CoAgCu2 (P4/mmm, no. 123), at a pressure of 2.5 GPa by PBE → ΔV/V_0 -1.829 %
PbTaTe3 (P6_3/mmc, no. 194), at a pressure of 3 GPa by PBEsol → ΔV/V_0 -5.034 %